Task: estimate the r2SCAN result for TlIn3Te6 (Pm).
Answer: calculated least direct gap 0.85 eV

Q: What does r2SCAN give for HoGa2 (P6/mmm) (remark: 4f moments left out)?
A: The net moment is 0.00 μB/atom.

Q: What does r2SCAN give for Li3Ru6Zn2P6 (I4mm)?
A: The density is 6.22 g/cm³, the energy above competing phases is 22 meV/atom, the cohesive energy is 4.52 eV/atom and the states at Fermi level is 0.42 per eV per atom.

Task: estimate the PBE result for LiIrSi (P4/nmm).
Answer: net moment 0.00 μB/atom

Task: estimate the r2SCAN result for RbBiF4 (P4/mmm).
Answer: shear modulus 28 GPa and Young's modulus 74 GPa

Q: What does HSE06+D3 give for IOF3 (P2_12_12_1)?
A: The energy of formation is -1.20 eV/atom.

Q: What does HSE06 give for KGaSn2S6 (P1)?
A: The calculated band gap is 3.01 eV.

Task: estimate the r²SCAN+U result for zircon-type ScVO4.
Answer: density 3.77 g/cm³ and energy above competing phases -54 meV/atom
When ScVO4 (I41/amd) is measured, the density is 3600 kg/m³.

Task: estimate the r²SCAN+rVV10 result for Rb4Tl4BaO5 (I4/m).
Answer: density 6.43 g/cm³, cohesive energy 3.27 eV/atom and states at Fermi level 0.212 per eV per atom

Task: estimate the r2SCAN result for RbPd4As2 (R-3m).
Answer: energy of formation -0.36 eV/atom

Q: What does r2SCAN give for Li4Fe6O11 (C2)?
A: The lead of parallel spins over the best other order is -438 meV per magnetic atom.

Task: estimate the r2SCAN result for Cs2C7N10 (P1).
Answer: net moment 0.00 μB/atom

Q: What does PBE give for MgFe2O4 (R3m)?
A: The energy of formation is -1.64 eV/atom.
In experiments on MgFe2O4 (magnesioferrite, inverse spinel, Fd-3m), the formation enthalpy is -1427 kJ/mol (298 K).

Q: What does r2SCAN give for Rb7CuF9 (C2/m)?
A: The largest atomic moment is 0.70 μB, the magnetisation is 0.00 T and the lead of parallel spins over the best other order is -89 meV per magnetic atom.

Q: What does r2SCAN give for BN (P6_3mc)?
A: The energy of formation is -1.15 eV/atom.
Experiment gives BN (hexagonal (graphite-like), P63/mmc) a formation enthalpy of -254 kJ/mol.

Q: What does r²SCAN+U+rVV10 give for Mn2CrBrCl5 (Cm) (remark: the magnetic order is undecided)?
A: The largest atomic moment is 4.46 μB, the magnetisation is 0.00 T and the lead of parallel spins over the best other order is -4 meV per magnetic atom.